At the PET-OMat-S+D3(BJ) (machine-learned potential) level, monoclinic As4S2TeSeCl4 in Cm, monoclinic (remark: doubtful: it relaxed to a cell whose proportions differ from the given one's by over 8%) shows a lowest Γ-point phonon frequency excluding acoustic modes (imaginary reported as negative) of 23.57 cm⁻¹.
According to PET-OMAD-S (machine-learned potential), trigonal Rh3Zn2As in P-3m1, trigonal has a lowest Γ-point phonon frequency excluding acoustic modes (imaginary reported as negative) of 115.7 cm⁻¹.
According to DFT-PBEsol, tetragonal FePt6Cu in P4/mmm, tetragonal has a lowest Γ-point phonon frequency excluding acoustic modes (imaginary reported as negative) of 82.02 cm⁻¹.
At the PET-MAD-S 1.6 (machine-learned potential) level, orthorhombic SrLa3Te4 in Cmmm, orthorhombic shows a lowest Γ-point phonon frequency excluding acoustic modes (imaginary reported as negative) of -78.46 cm⁻¹.